formula  symmetry  method  calculated band gap [eV]
S2Se4Ti2Zr  C2, #5  PBEsol  0.00